Relaxed structures from a DFT study of a W vacancy near the interface of amorphous Al2O3 on monolayer WSe2

They can include metastable forms and reference structures, such as a clean host or a free molecule. Learned potentials proposed many of the starting structures, and made any amorphous part.

A periodic cell (Al64H8O100Se32W15, charge +2, net moment 2 μB), relaxed in r2SCAN+rVV10:
219
Lattice="13.1978 0 0 0 11.4296 0 0 0 19.3007" pbc="T T T"
Se 8.905 9.595 1.539
Se 0.605 1.008 1.599
Se 3.919 0.971 1.603
Se 7.271 1.042 1.552
Se 10.533 1.024 1.603
Se 2.27 3.811 1.584
Se 5.558 3.816 1.581
Se 8.866 3.883 1.617
Se 12.161 3.892 1.641
Se 0.643 6.716 1.619
Se 7.186 6.707 1.598
Se 10.511 6.728 1.605
Se 2.238 9.593 1.604
Se 5.61 9.613 1.571
Se 12.144 9.593 1.558
Se 3.911 6.74 1.744
W 8.871 0.05 3.245
W 5.66 0.077 3.228
W 7.273 8.655 3.216
W 12.176 0.042 3.266
W 2.212 0.059 3.255
W 0.623 2.903 3.291
W 3.916 2.886 3.279
W 7.218 2.91 3.274
W 10.514 2.924 3.283
W 2.266 5.653 3.287
W 5.567 5.664 3.284
W 8.86 5.784 3.278
W 12.16 5.787 3.287
W 10.518 8.627 3.256
W 0.555 8.653 3.252
Se 2.326 9.493 4.78
Se 5.532 9.531 4.762
Se 3.937 0.933 4.907
Se 7.251 1 4.946
Se 10.515 1.001 4.925
Se 3.914 6.624 4.919
Se 0.637 6.719 4.923
Se 7.181 6.745 4.918
Se 8.869 9.58 4.911
Se 12.143 9.587 4.948
Se 0.604 0.994 4.951
Se 2.272 3.796 4.997
Se 5.567 3.801 4.982
Se 8.861 3.873 4.954
Se 12.163 3.875 4.964
Se 10.509 6.739 4.952
H 1.743 11.12 7.175
H 1.429 8.37 7.343
H 9.579 6.295 7.557
O 12.351 0.543 7.67
H 7.448 8.4 7.784
O 6.983 9.257 7.759
O 9.73 10.232 7.755
O 1.493 10.43 7.804
O 1.423 2.13 7.874
O 9.481 5.418 7.934
O 1.359 7.634 7.97
Al 10.639 0.366 8.099
O 6.881 6.072 8.098
O 4.248 7.455 8.099
O 6.605 0.349 8.238
O 9.102 1.095 8.204
O 11.684 3.205 8.3
O 7.09 3.339 8.298
O 12.064 5.969 8.295
O 12.159 8.934 8.324
O 4.302 1.879 8.375
Al 12.989 2.13 8.446
Al 8.039 10.817 8.363
O 4.41 4.676 8.505
Al 5.338 8.881 8.501
O 4.224 10.239 8.598
Al 13.008 10.531 8.618
Al 5.394 3.239 8.707
Al 12.896 7.352 8.719
Al 10.949 4.71 8.829
Al 7.96 4.92 8.805
Al 5.385 6.25 8.885
Al 5.064 0.352 8.968
Al 2.753 7.283 9.026
Al 10.585 9.387 9.048
Al 2.629 1.957 9.062
Al 8.287 2.303 9.11
Al 2.466 10.215 9.399
O 9.341 3.665 9.523
O 11.368 10.979 9.648
O 2.284 5.795 9.805
O 5.964 7.948 9.823
O 9.769 8.141 9.864
O 2.709 0.427 10.005
O 0.738 10.029 10.038
O 8.367 10.42 10.094
O 13.161 1.675 10.207
Al 3.591 4.569 10.161
O 2.907 8.603 10.221
O 2.47 3.138 10.398
O 5.291 3.318 10.519
O 0.1 7.363 10.474
O 7.726 1.673 10.62
O 7.6 4.967 10.642
O 10.665 5.457 10.639
O 4.902 5.856 10.633
O 5.105 0.557 10.71
Al 1.01 5.92 11.105
Al 8.531 8.9 11.121
Al 11.959 0.677 11.159
Al 9.243 4.396 11.236
O 0.07 4.394 11.257
Al 10.706 7.199 11.284
Al 8.555 0.222 11.443
Al 13.18 9.152 11.394
Al 6.137 1.75 11.539
Al 0.915 2.729 11.502
Al 5.76 7.614 11.509
O 10.238 0.875 11.648
Al 6.016 4.691 11.578
Al 3.527 0.534 11.658
O 11.451 8.809 11.698
O 9.087 7.396 11.974
Al 2.987 8.568 12.019
O 6.903 8.878 12.028
O 10.447 3.418 12.151
Al 11.737 4.664 12.177
O 12.639 10.778 12.246
O 2.058 6.167 12.447
O 3.597 10.283 12.397
O 1.874 0.958 12.53
O 9.076 10.037 12.484
O 7.06 0.381 12.55
O 12.565 1.795 12.631
O 6.607 3.229 12.633
O 6.455 6.296 12.631
O 4.4 7.731 12.649
O 1.304 8.798 12.559
O 11.676 6.418 12.661
O 4.322 1.822 12.785
O 4.529 4.71 13.024
O 1.812 3.411 13.055
O 8.757 5.046 13.116
Al 10.831 9.948 13.075
Al 10.592 1.871 13.225
Al 8.115 6.687 13.167
Al 0.324 0.452 13.475
Al 7.375 9.597 13.616
Al 2.657 5.069 13.697
O 8.741 2.147 13.789
O 12.234 4.235 13.832
Al 5.028 6.409 13.814
Al 2.754 1.907 13.881
Al 5.206 3.155 13.912
Al 7.945 3.706 13.86
O 10.817 0.033 14.05
Al 7.51 0.947 14.136
Al 3.96 10.32 14.127
Al 11.827 7.015 14.294
Al 1.189 8.924 14.297
Al 0.508 3.512 14.365
O 7.911 7.977 14.36
O 10.995 8.638 14.377
O 5.592 9.906 14.625
O 0.504 10.503 14.717
O 0.946 1.817 14.848
O 3.588 6.145 14.834
O 7.941 10.826 14.797
O 3.339 0.405 14.857
O 6.147 1.759 14.927
O 6.577 4.261 14.854
O 2.89 9.049 14.851
O 11.008 2.272 14.987
O 3.675 3.146 14.951
O 1.43 4.873 15.027
O 0.233 7.593 14.96
Al 11.236 4.016 15.33
O 11.137 5.904 15.501
O 5.875 6.894 15.467
Al 10.653 0.601 15.736
O 9.466 4.138 15.976
Al 7.589 7.589 16.104
Al 10.585 8.897 16.12
O 12.835 3.574 16.256
O 8.992 1.16 16.444
Al 4.417 6.388 16.35
Al 5.783 10.105 16.404
O 9.435 7.66 16.546
O 9.945 10.427 16.542
Al 0.211 10.527 16.543
Al 8.256 10.869 16.548
Al 3.227 0.482 16.628
O 12.252 0.471 16.564
Al 0.274 1.804 16.634
Al 6.65 4.663 16.555
Al 6.098 1.725 16.7
Al 3.646 3.451 16.709
Al 0.923 4.795 16.704
Al 9.692 5.89 16.698
Al 3.049 8.917 16.666
Al 0.204 7.764 16.778
O 7.199 9.173 16.837
O 7.799 5.932 16.913
O 12.17 9.027 16.903
Al 8.988 2.783 17.04
O 4.878 4.753 16.999
O 1.364 9.131 17.026
O 4.083 10.349 16.972
O 6.614 0.112 17.095
O 1.522 0.477 17.085
O 4.345 1.833 17.166
O 7.171 3.064 17.269
O 2.077 3.653 17.39
O 3.763 7.559 17.375
O 0.384 6.228 17.498
O 10.544 5.47 18.202
H 11.474 5.742 18.174
H 11.786 2.361 18.344
O 10.221 2.849 18.296
O 12.791 2.176 18.403
H 10.422 3.815 18.421
H 13.181 2.973 18.787

A periodic cell (Al64H8O100Se32W15, charge +1, net moment 3 μB), relaxed in r2SCAN+rVV10:
219
Lattice="13.1978 0 0 0 11.4296 0 0 0 19.3007" pbc="T T T"
Se 8.891 9.544 1.55
Se 3.921 0.912 1.605
Se 0.6 0.97 1.602
Se 7.26 0.982 1.552
Se 10.529 0.98 1.603
Se 2.279 3.766 1.575
Se 5.569 3.777 1.575
Se 8.876 3.829 1.615
Se 12.168 3.858 1.64
Se 7.232 6.642 1.558
Se 0.657 6.688 1.618
Se 10.532 6.693 1.611
Se 5.573 9.524 1.594
Se 2.224 9.557 1.623
Se 12.132 9.564 1.555
Se 3.928 6.685 1.688
W 5.658 0.002 3.234
W 8.867 0.01 3.244
W 0.542 8.631 3.248
W 7.258 8.551 3.204
W 2.206 0.03 3.26
W 12.168 0.005 3.268
W 3.924 2.838 3.266
W 0.627 2.869 3.283
W 7.222 2.856 3.264
W 10.524 2.879 3.281
W 2.304 5.624 3.262
W 5.623 5.657 3.255
W 8.874 5.737 3.269
W 12.178 5.747 3.285
W 10.523 8.595 3.257
Se 3.938 6.65 4.849
Se 2.281 9.489 4.802
Se 5.511 9.477 4.759
Se 3.939 0.895 4.904
Se 0.599 0.97 4.946
Se 7.245 0.957 4.939
Se 10.509 0.96 4.927
Se 8.866 3.824 4.942
Se 0.665 6.689 4.903
Se 7.215 6.684 4.921
Se 10.523 6.7 4.941
Se 8.845 9.526 4.895
Se 2.29 3.77 4.973
Se 5.573 3.781 4.951
Se 12.174 3.839 4.958
Se 12.134 9.554 4.953
H 1.758 11.079 7.13
H 1.444 8.255 7.247
H 9.573 6.266 7.497
O 12.359 0.558 7.677
H 7.456 8.444 7.75
O 6.983 9.295 7.767
O 9.73 10.247 7.759
O 1.499 10.453 7.817
O 1.42 2.172 7.891
O 9.478 5.418 7.937
O 1.357 7.629 7.98
Al 10.643 0.381 8.08
O 6.882 6.089 8.115
O 4.246 7.472 8.104
O 9.108 1.108 8.216
O 6.618 0.391 8.274
O 11.673 3.208 8.324
O 7.085 3.355 8.307
O 12.061 5.976 8.319
O 12.16 8.945 8.332
O 4.3 1.895 8.386
Al 8.043 10.84 8.363
Al 12.989 2.144 8.45
O 4.407 4.694 8.516
Al 5.34 8.898 8.492
O 4.232 10.259 8.606
Al 13.015 10.542 8.611
Al 5.39 3.257 8.703
Al 12.894 7.363 8.719
Al 10.942 4.717 8.832
Al 7.958 4.931 8.808
Al 5.382 6.267 8.886
Al 5.066 0.372 8.977
Al 2.754 7.297 9.03
Al 10.586 9.405 9.047
Al 2.626 1.974 9.068
Al 8.276 2.311 9.11
Al 2.468 10.234 9.393
O 9.332 3.675 9.53
O 11.37 10.993 9.648
O 2.293 5.812 9.823
O 5.96 7.971 9.823
O 9.772 8.161 9.871
O 2.71 0.443 10.012
O 0.74 10.047 10.04
O 8.366 10.436 10.099
O 13.163 1.69 10.216
Al 3.596 4.582 10.173
O 2.906 8.623 10.222
O 2.474 3.152 10.412
O 5.291 3.336 10.523
O 0.107 7.38 10.475
O 7.732 1.694 10.634
O 10.657 5.467 10.648
O 4.91 5.876 10.64
O 5.105 0.577 10.721
O 7.6 4.982 10.652
Al 1.01 5.934 11.11
Al 8.527 8.915 11.119
Al 11.959 0.684 11.154
Al 9.238 4.401 11.239
O 0.067 4.408 11.258
Al 10.702 7.212 11.283
Al 8.555 0.236 11.445
Al 13.182 9.164 11.391
Al 6.141 1.766 11.545
Al 0.913 2.745 11.502
Al 5.756 7.621 11.505
Al 6.02 4.704 11.582
Al 3.526 0.554 11.663
O 10.239 0.883 11.652
O 11.455 8.818 11.704
O 9.084 7.41 11.976
Al 2.991 8.597 12.016
O 6.9 8.887 12.029
O 10.444 3.428 12.155
Al 11.732 4.677 12.174
O 12.637 10.789 12.248
O 3.602 10.303 12.403
O 1.874 0.966 12.538
O 2.045 6.174 12.461
O 9.074 10.047 12.486
O 7.06 0.391 12.556
O 12.561 1.804 12.638
O 6.606 3.244 12.641
O 6.45 6.309 12.637
O 4.395 7.745 12.647
O 1.308 8.814 12.559
O 11.675 6.431 12.659
O 4.318 1.838 12.793
O 4.524 4.723 13.025
O 1.806 3.42 13.059
O 8.755 5.059 13.122
Al 10.831 9.959 13.074
Al 10.593 1.88 13.224
Al 8.111 6.699 13.167
Al 0.322 0.463 13.477
Al 7.375 9.609 13.614
Al 2.651 5.077 13.703
O 8.739 2.158 13.786
O 12.23 4.246 13.829
Al 5.02 6.423 13.813
Al 2.75 1.919 13.888
Al 5.205 3.169 13.915
Al 7.95 3.721 13.878
O 10.816 0.041 14.052
Al 7.512 0.958 14.142
Al 3.959 10.335 14.133
Al 11.824 7.027 14.292
Al 1.189 8.935 14.298
Al 0.5 3.521 14.368
O 7.908 7.989 14.359
O 10.99 8.649 14.378
O 5.59 9.919 14.629
O 0.503 10.514 14.716
O 3.582 6.157 14.835
O 7.941 10.833 14.798
O 3.339 0.419 14.864
O 0.948 1.829 14.853
O 6.147 1.77 14.931
O 6.569 4.274 14.86
O 2.889 9.062 14.852
O 11.002 2.282 14.984
O 3.673 3.161 14.953
O 1.425 4.882 15.03
O 0.229 7.605 14.956
Al 11.229 4.026 15.326
O 11.125 5.912 15.489
O 5.866 6.912 15.464
Al 10.652 0.613 15.737
O 9.443 4.145 15.949
Al 7.584 7.601 16.102
Al 10.582 8.908 16.122
O 12.825 3.584 16.249
O 8.982 1.169 16.431
Al 4.412 6.399 16.35
Al 5.78 10.114 16.409
O 9.431 7.67 16.54
O 9.944 10.439 16.544
Al 0.21 10.54 16.544
Al 3.227 0.492 16.637
O 12.254 0.486 16.557
Al 0.282 1.82 16.645
Al 6.643 4.671 16.562
Al 8.253 10.877 16.55
Al 6.097 1.734 16.705
Al 3.641 3.457 16.712
Al 0.912 4.798 16.706
Al 9.681 5.899 16.687
Al 3.045 8.929 16.669
Al 0.202 7.775 16.778
O 7.198 9.183 16.835
O 7.792 5.943 16.902
O 12.168 9.038 16.898
Al 8.985 2.791 17.03
O 4.87 4.763 16.998
O 1.36 9.141 17.02
O 4.082 10.358 16.973
O 6.611 0.121 17.093
O 1.522 0.481 17.084
O 4.345 1.843 17.166
O 7.17 3.073 17.267
O 2.059 3.636 17.372
O 3.757 7.57 17.372
O 0.382 6.237 17.488
O 10.53 5.459 18.177
H 11.451 5.754 18.187
H 11.79 2.361 18.342
O 10.24 2.846 18.258
O 12.795 2.173 18.398
H 10.433 3.811 18.404
H 13.186 2.939 18.84

A periodic cell (Al64H8O100Se32W15, net moment 2 μB), relaxed in r2SCAN+rVV10:
219
Lattice="13.1978 0 0 0 11.4296 0 0 0 19.3007" pbc="T T T"
Se 5.961 9.623 1.423
Se 7.567 1.085 1.496
Se 2.602 3.904 1.533
Se 5.9 3.866 1.505
Se 4.312 6.74 1.505
Se 7.6 6.743 1.47
Se 9.241 9.668 1.489
Se 4.216 1.014 1.571
Se 0.922 1.101 1.602
Se 10.85 1.1 1.581
Se 9.201 3.945 1.583
Se 12.494 4 1.611
Se 10.882 6.822 1.576
Se 1.005 6.857 1.623
Se 12.476 9.695 1.568
Se 2.625 9.652 1.731
W 5.958 5.778 3.144
W 7.575 8.667 3.094
W 5.952 0.089 3.166
W 9.175 0.127 3.192
W 4.25 2.96 3.21
W 7.539 2.968 3.21
W 10.841 3.004 3.249
W 2.677 5.778 3.212
W 9.212 5.857 3.218
W 10.834 8.72 3.225
W 12.473 0.148 3.264
W 2.518 0.157 3.273
W 0.945 3.014 3.253
W 12.508 5.883 3.264
W 0.89 8.801 3.282
Se 5.744 9.555 4.612
Se 4.285 6.882 4.696
Se 7.526 6.812 4.831
Se 9.117 9.639 4.831
Se 4.273 1.026 4.864
Se 0.903 1.135 4.939
Se 7.535 1.059 4.87
Se 10.791 1.089 4.899
Se 2.631 3.913 4.915
Se 5.893 3.929 4.877
Se 9.174 3.944 4.896
Se 12.492 3.971 4.929
Se 1.023 6.825 4.861
Se 10.839 6.824 4.914
Se 12.413 9.689 4.94
Se 2.478 9.732 4.992
H 1.73 10.393 6.925
H 1.343 7.378 7.046
H 9.486 6.224 7.476
O 12.304 0.528 7.704
H 7.38 8.455 7.703
O 6.898 9.298 7.77
O 9.658 10.235 7.784
O 1.331 2.272 7.938
O 9.389 5.393 7.946
O 1.438 10.409 7.863
O 1.257 7.509 8.009
Al 10.584 0.37 8.107
O 6.792 6.062 8.121
O 4.15 7.439 8.131
O 9.042 1.091 8.229
O 6.555 0.406 8.31
O 11.558 3.151 8.343
O 6.997 3.335 8.321
O 4.216 1.87 8.404
O 11.969 5.928 8.354
O 12.073 8.904 8.367
Al 7.971 10.831 8.368
Al 12.908 2.126 8.467
O 4.319 4.667 8.541
Al 5.262 8.865 8.496
O 4.172 10.232 8.632
Al 12.965 10.489 8.589
Al 5.303 3.231 8.711
Al 12.8 7.318 8.746
Al 10.842 4.671 8.839
Al 7.87 4.909 8.814
Al 5.294 6.237 8.892
Al 4.991 0.351 8.992
Al 2.538 1.951 9.077
Al 8.182 2.279 9.114
Al 2.661 7.254 9.063
Al 10.507 9.391 9.072
Al 2.389 10.207 9.39
O 9.238 3.651 9.54
O 11.285 10.974 9.671
O 5.887 7.949 9.83
O 2.244 5.775 9.901
O 9.679 8.145 9.886
O 2.63 0.418 10.022
O 0.651 10.056 10.069
O 8.272 10.419 10.111
O 13.079 1.677 10.242
Al 3.535 4.536 10.212
O 2.806 8.597 10.234
O 2.411 3.109 10.455
O 5.21 3.317 10.539
O 0.045 7.359 10.493
O 5.024 0.562 10.738
O 7.656 1.682 10.656
O 7.519 4.964 10.665
O 10.564 5.439 10.666
O 4.849 5.856 10.656
Al 0.931 5.91 11.146
Al 8.43 8.892 11.123
Al 11.877 0.653 11.16
Al 9.15 4.37 11.249
O 13.182 4.385 11.278
Al 10.604 7.187 11.295
Al 13.097 9.147 11.397
Al 8.471 0.214 11.457
Al 0.837 2.723 11.512
Al 5.665 7.585 11.507
Al 6.064 1.746 11.56
Al 5.949 4.683 11.597
Al 3.438 0.539 11.669
O 10.155 0.856 11.668
O 11.37 8.788 11.711
O 8.988 7.387 11.986
Al 2.903 8.59 12.025
O 6.805 8.859 12.04
O 10.357 3.402 12.169
Al 11.644 4.652 12.185
O 12.536 10.76 12.275
O 3.519 10.286 12.417
O 1.925 6.159 12.523
O 8.985 10.018 12.495
O 6.976 0.368 12.57
O 1.783 0.94 12.557
O 4.299 7.719 12.649
O 1.222 8.803 12.573
O 12.466 1.773 12.665
O 6.521 3.224 12.659
O 6.36 6.283 12.658
O 11.581 6.406 12.672
O 4.226 1.817 12.812
O 4.426 4.7 13.035
O 1.714 3.394 13.081
O 8.665 5.037 13.138
Al 10.748 9.938 13.08
Al 10.509 1.85 13.235
Al 8.021 6.675 13.178
Al 0.231 0.436 13.495
Al 7.287 9.584 13.619
Al 2.554 5.048 13.732
O 8.65 2.135 13.795
O 12.139 4.222 13.844
Al 4.922 6.4 13.823
Al 2.659 1.894 13.905
Al 5.115 3.147 13.926
Al 7.871 3.702 13.912
O 10.716 0.013 14.069
Al 3.867 10.314 14.149
Al 7.429 0.932 14.159
Al 11.732 7.002 14.304
Al 1.099 8.906 14.311
Al 0.406 3.491 14.387
O 7.815 7.965 14.37
O 10.899 8.625 14.388
O 5.496 9.893 14.644
O 0.413 10.485 14.732
O 7.85 10.802 14.807
O 3.25 0.395 14.882
O 6.061 1.746 14.942
O 0.861 1.803 14.874
O 6.472 4.252 14.874
O 3.49 6.13 14.852
O 2.798 9.039 14.866
O 10.905 2.257 14.997
O 3.583 3.14 14.968
O 0.136 7.577 14.971
O 1.332 4.846 15.062
Al 11.134 3.999 15.337
O 11.027 5.885 15.498
O 5.769 6.893 15.476
Al 10.561 0.587 15.751
O 9.326 4.121 15.925
Al 7.486 7.576 16.11
Al 10.489 8.884 16.132
O 12.722 3.553 16.268
O 8.878 1.139 16.422
Al 4.319 6.373 16.366
Al 5.687 10.085 16.425
O 9.335 7.645 16.543
O 12.166 0.461 16.563
Al 6.545 4.643 16.578
O 9.851 10.415 16.56
Al 0.118 10.513 16.559
Al 8.159 10.846 16.561
Al 3.137 0.463 16.655
Al 6.004 1.706 16.715
Al 0.203 1.794 16.67
Al 3.543 3.427 16.728
Al 0.809 4.759 16.734
Al 9.578 5.874 16.688
Al 2.95 8.905 16.686
Al 0.108 7.746 16.796
O 7.107 9.158 16.843
O 7.693 5.919 16.908
O 12.073 9.009 16.908
Al 8.889 2.762 17.016
O 4.771 4.736 17.012
O 1.265 9.111 17.033
O 3.99 10.33 16.986
O 6.517 0.093 17.1
O 1.432 0.444 17.096
O 4.253 1.816 17.175
O 7.079 3.046 17.272
O 1.952 3.576 17.378
O 3.659 7.543 17.382
O 0.287 6.207 17.503
O 10.173 2.807 18.205
O 10.416 5.423 18.175
H 11.33 5.734 18.21
H 11.715 2.301 18.348
O 12.716 2.114 18.416
H 10.362 3.769 18.372
H 13.094 2.862 18.903

A periodic cell (Al64H8O100Se32W15, charge -2, net moment 2 μB), relaxed in r2SCAN+rVV10:
219
Lattice="13.1978 0 0 0 11.4296 0 0 0 19.3007" pbc="T T T"
Se 6.036 9.613 1.323
Se 7.58 0.994 1.516
Se 7.49 6.625 1.544
Se 9.247 9.549 1.515
Se 0.895 0.941 1.635
Se 4.179 0.873 1.581
Se 10.841 0.982 1.623
Se 5.862 3.725 1.569
Se 2.551 3.755 1.595
Se 9.168 3.831 1.631
Se 4.228 6.604 1.629
Se 12.477 9.547 1.614
Se 12.456 3.863 1.674
Se 0.962 6.689 1.689
Se 10.841 6.688 1.659
Se 2.634 9.476 1.782
W 7.535 8.61 3.097
W 5.952 11.405 3.139
W 9.166 0.003 3.217
W 4.21 2.793 3.248
W 5.835 5.623 3.219
W 12.453 0.004 3.306
W 0.904 2.841 3.299
W 7.526 2.836 3.256
W 10.802 2.877 3.305
W 2.61 5.61 3.299
W 9.146 5.732 3.269
W 12.468 5.735 3.332
W 0.871 8.626 3.332
W 10.815 8.603 3.27
W 2.499 11.413 3.291
Se 5.703 9.418 4.546
Se 7.434 6.726 4.837
Se 4.261 0.848 4.871
Se 7.508 0.914 4.89
Se 10.764 0.95 4.944
Se 5.856 3.749 4.92
Se 9.13 3.829 4.949
Se 4.214 6.544 4.931
Se 0.975 6.664 4.934
Se 9.092 9.513 4.85
Se 0.893 0.963 4.97
Se 2.581 3.716 4.963
Se 12.46 3.816 4.982
Se 10.78 6.701 4.956
Se 12.405 9.547 4.987
Se 2.5 9.553 5.022
H 1.761 10.289 6.89
H 1.335 7.336 7.029
H 9.494 6.199 7.382
H 7.396 8.624 7.477
O 12.353 0.563 7.702
O 6.907 9.42 7.742
O 9.676 10.278 7.765
O 1.479 10.424 7.837
O 1.347 2.336 7.947
O 9.405 5.423 7.942
Al 10.616 0.415 8.022
O 1.265 7.53 7.99
O 6.804 6.091 8.124
O 4.167 7.498 8.134
O 9.078 1.131 8.229
O 7.002 3.38 8.314
Al 8.003 10.904 8.35
O 6.613 0.528 8.376
O 4.23 1.918 8.402
O 11.561 3.167 8.359
O 11.995 5.943 8.383
O 12.091 8.937 8.37
Al 12.927 2.161 8.458
O 4.316 4.718 8.536
Al 5.294 8.915 8.464
O 4.217 10.29 8.637
Al 13.002 10.513 8.556
Al 5.308 3.287 8.68
Al 12.814 7.349 8.732
Al 10.847 4.693 8.827
Al 7.885 4.94 8.8
Al 5.301 6.28 8.863
Al 5.022 0.412 8.991
Al 2.67 7.302 9.042
Al 2.556 2.001 9.07
Al 8.164 2.294 9.091
Al 10.526 9.449 9.056
Al 2.418 10.257 9.364
O 9.235 3.676 9.526
O 11.301 11.021 9.648
O 5.924 8.012 9.807
O 2.265 5.829 9.902
O 9.707 8.203 9.883
O 2.648 0.465 10.012
O 0.672 10.108 10.056
O 8.286 10.469 10.099
O 13.098 1.722 10.24
Al 3.553 4.584 10.208
O 2.819 8.648 10.215
O 2.428 3.156 10.454
O 5.222 3.371 10.522
O 0.06 7.407 10.484
O 4.874 5.914 10.639
O 5.039 0.616 10.739
O 7.686 1.739 10.671
O 7.535 5.003 10.661
O 10.563 5.475 10.661
Al 11.89 0.685 11.129
Al 0.94 5.954 11.132
Al 8.438 8.937 11.1
Al 9.157 4.391 11.229
O 13.186 4.432 11.264
Al 10.61 7.231 11.28
Al 8.491 0.257 11.447
Al 13.114 9.194 11.38
Al 0.842 2.772 11.497
Al 5.677 7.625 11.475
Al 6.088 1.791 11.556
Al 5.966 4.727 11.58
Al 3.451 0.589 11.661
O 10.175 0.89 11.661
O 11.391 8.825 11.718
O 8.99 7.428 11.964
Al 2.921 8.656 12.002
O 6.813 8.902 12.026
O 10.369 3.439 12.155
Al 11.647 4.697 12.171
O 12.553 10.805 12.257
O 3.544 10.337 12.407
O 1.917 6.188 12.52
O 9 10.056 12.479
O 6.994 0.403 12.567
O 1.8 0.969 12.552
O 6.53 3.269 12.65
O 6.366 6.327 12.642
O 4.305 7.762 12.617
O 1.242 8.85 12.557
O 12.482 1.818 12.657
O 11.581 6.448 12.661
O 4.234 1.863 12.805
O 4.43 4.743 13.01
O 1.716 3.428 13.064
O 8.673 5.077 13.137
Al 10.758 9.975 13.073
Al 10.527 1.889 13.217
Al 8.027 6.713 13.159
Al 0.243 0.477 13.483
Al 7.297 9.627 13.603
Al 2.553 5.077 13.72
O 8.662 2.176 13.767
O 12.147 4.268 13.829
Al 4.918 6.448 13.795
Al 2.664 1.931 13.899
Al 5.125 3.189 13.91
Al 7.887 3.744 13.919
O 10.735 0.049 14.061
Al 3.884 10.358 14.142
Al 7.456 0.969 14.158
Al 11.732 7.043 14.295
O 7.829 8.005 14.347
Al 1.112 8.945 14.3
Al 0.404 3.518 14.374
O 10.896 8.664 14.385
O 5.514 9.937 14.633
O 0.425 10.525 14.713
O 3.487 6.17 14.825
O 2.815 9.08 14.848
O 7.875 10.832 14.79
O 3.269 0.437 14.875
O 0.887 1.841 14.863
O 6.079 1.783 14.928
O 3.594 3.181 14.947
O 6.468 4.286 14.861
O 0.137 7.62 14.948
O 10.913 2.299 14.97
O 1.343 4.864 15.049
Al 11.14 4.036 15.326
O 5.757 6.952 15.432
O 11.015 5.92 15.476
Al 10.588 0.638 15.742
O 9.32 4.145 15.896
Al 7.484 7.619 16.081
Al 10.499 8.924 16.135
O 12.716 3.592 16.245
Al 4.321 6.416 16.337
O 8.877 1.181 16.375
Al 5.701 10.118 16.422
O 12.202 0.526 16.54
O 9.341 7.683 16.54
Al 0.138 10.567 16.546
Al 8.175 10.882 16.549
Al 6.534 4.67 16.568
O 9.873 10.463 16.555
Al 3.158 0.496 16.652
Al 6.019 1.74 16.704
Al 0.271 1.863 16.696
Al 3.538 3.446 16.709
Al 0.81 4.778 16.721
Al 9.556 5.904 16.655
Al 2.964 8.946 16.677
O 7.672 5.962 16.835
Al 0.132 7.784 16.785
O 7.127 9.196 16.813
O 12.09 9.045 16.892
Al 8.897 2.794 17.011
O 4.755 4.77 16.98
O 1.278 9.16 16.995
O 4.007 10.368 16.968
O 6.533 0.129 17.075
O 1.459 0.469 17.082
O 4.271 1.852 17.155
O 7.086 3.084 17.256
O 1.909 3.497 17.299
O 3.69 7.592 17.355
O 0.425 6.262 17.465
O 10.283 5.361 18.137
O 10.204 2.778 18.163
O 12.749 2.132 18.415
H 11.746 2.291 18.352
H 10.366 3.73 18.393
H 10.606 5.98 18.798
H 13.098 2.817 19.006
